With PBEsol on HSE06 geometries, we obtain for a manganese–boron defect pair (Mn<sub>Ga</sub>–B<sub>Ga</sub>) in hexagonal gallium mononitride (charge 0, spin 2, about C1 symmetry, nucleus: Ga with 4 N at 1.94 to 1.96 Å, 3.24 Å from the atom with the most spin) a quadrupole coupling eQVzz/h of ⁶⁹Ga of 2.92 MHz and a net spin on the atom (in its Voronoi cell) of 0.013 electrons.
With DD-PBE0 on HSE06 geometries, we obtain for Cl on O's site next to N on O's site in β-Ga2O3 (space group C2/m) (charge +1, spin 1/2, on the O site with 3 Ga at a mean 1.91 Å and the O site with 3 Ga at a mean 1.87 Å, about C1 symmetry, nucleus: Ga with 3 O at 1.83 to 1.86 Å and 1 N at 1.89 Å, 1.89 Å from the atom with the most spin) a quadrupole coupling eQVzz/h of ⁶⁹Ga of 15.4 MHz and a net spin on the atom (in its Voronoi cell) of -0.001 electrons.